DFT results

Calculations on an O vacancy holding two H in amorphous InGaZnO4 of low density (5.24 g/cm³) with HISS (remark: a learned potential made the glass; not checked against measurements) yield a SD over sites of the vacancy-filling reaction energy per H atom, H2 gas as source, charge 0 before and 0 after filling, EF = E_CBM of 0.26 eV and a SD over sites of the vacancy-filling reaction energy per H atom, H2 gas as source, charge +2 before and 0 after filling, EF = E_CBM of 0.30 eV. With DD-PBE0, we obtain for an O vacancy filled by one H in amorphous In-Ga-Zn oxide, In:Ga:Zn atomic ratio 2:3:1 (remark: a learned potential made the glass; not checked against measurements) a SD over sites of the vacancy-filling reaction energy per H atom, H2 gas as source, charge 0 before and +1 after filling, EF = E_CBM of 0.41 eV and a SD over sites of the vacancy-filling reaction energy per H atom, H2 gas as source, charge +2 before and +1 after filling, EF = E_CBM of 0.56 eV. Calculations on an O vacancy binding two H atoms in amorphous In-Ga-Zn-O (In:Ga:Zn = 4:2:3) with DD-PBE0 (remark: a learned potential made the glass; not checked against measurements) yield a SD over sites of the vacancy-filling reaction energy per H atom, H2 gas as source, charge 0 before and 0 after filling, EF = E_CBM of 0.11 eV and a SD over sites of the vacancy-filling reaction energy per H atom, H2 gas as source, charge +2 before and 0 after filling, EF = E_CBM of 0.18 eV. Calculations on an O vacancy holding two H in amorphous In-Zn oxide (In:Zn = 1:3) with HSE (remark: a learned potential made the glass; not checked against measurements) yield a SD over sites of the vacancy-filling reaction energy per H atom, H2 gas as source, charge 0 before and 0 after filling, EF = E_CBM of 0.24 eV and a SD over sites of the vacancy-filling reaction energy per H atom, H2 gas as source, charge +2 before and 0 after filling, EF = E_CBM of 0.34 eV. Calculations on an O vacancy binding two H atoms in amorphous In-Ga-Zn-O (In:Ga:Zn = 1:3:6) with HSE (remark: a learned potential made the glass; not checked against measurements) yield a SD over sites of the vacancy-filling reaction energy per H atom, H2 gas as source, charge 0 before and 0 after filling, EF = E_CBM of 0.24 eV and a SD over sites of the vacancy-filling reaction energy per H atom, H2 gas as source, charge +2 before and 0 after filling, EF = E_CBM of 0.28 eV. Calculations on an O vacancy holding two H in amorphous In-Zn oxide (In:Zn = 5:1) with HSE (remark: a learned potential made the glass; not checked against measurements) yield a SD over sites of the vacancy-filling reaction energy per H atom, H2 gas as source, charge +2 before and 0 after filling, EF = E_CBM of 0.24 eV and a SD over sites of the vacancy-filling reaction energy per H atom, H2 gas as source, charge 0 before and 0 after filling, EF = E_CBM of 0.55 eV. With HSE, we obtain for an O vacancy holding two H in amorphous In-Ga oxide (In:Ga = 3:1) (remark: a learned potential made the glass; not checked against measurements) a SD over sites of the vacancy-filling reaction energy per H atom, H2 gas as source, charge 0 before and 0 after filling, EF = E_CBM of 0.09 eV and a SD over sites of the vacancy-filling reaction energy per H atom, H2 gas as source, charge +2 before and 0 after filling, EF = E_CBM of 0.33 eV. Calculations on an O vacancy binding two H atoms in amorphous In-Ga-Zn-O (In:Ga:Zn = 4:1:1) with HISS (remark: a learned potential made the glass; not checked against measurements) yield a SD over sites of the vacancy-filling reaction energy per H atom, H2 gas as source, charge +2 before and 0 after filling, EF = E_CBM of 0.33 eV.